## tellurium at the Σ9 (221)[1-10] symmetric tilt grain boundary in fcc silver, one solute per 0.76 nm² of boundary area
DFT-r2SCAN results
remark: this method missed its lab check
E<sub>seg</sub>,min (from a bulk Ag substitutional site, negative if bound): -0.34 eV